Simulation summary

compound  space group  functional  remark  formation energy [eV/atom]
hexagonal HfSiC2  P6_3mc, no. 186  GGA-PBE  -  -0.13
tetragonal bismuth tantalate  I4_1/a, no. 88  LDA  doubtful: it includes the strain energy of another functional's geometry  -2.51